First-principles data

crystal & symmetry & system & method & remark & isotropic ⁷⁵As hyperfine coupling a [MHz] & axial ⁷⁵As hyperfine coupling b (A∥ = a + 2b) [MHz] \\
\hline
zinc-blende GaAs & F-43m & Cl on As's site, charge +1, spin 1/2, about C3v symmetry, nucleus: As with 4 Ga at 2.44 to 2.46 Å, 2.46 Å from the atom with the most spin, mean of 3 alike & DD-PBE0 on HSE06 geometries & this charge is never the stable one; the isotropic part lacks core polarization & 110 & 13.6 \\
quartz (silica) & P3$_2$21, No. 154 & As–H defect pair (As$_\text{Si}$–H$_\text{i}$), charge -1, spin 1/2, about C1 symmetry, nucleus: As with 3 O at 1.87 to 1.98 Å, part of the defect and with the most spin & r2SCAN on HSE06 geometries & this charge is never the stable one; the isotropic part lacks core polarization; in a test radical the isotropic part was over 25% off the all-electron value & 186 & 288 \\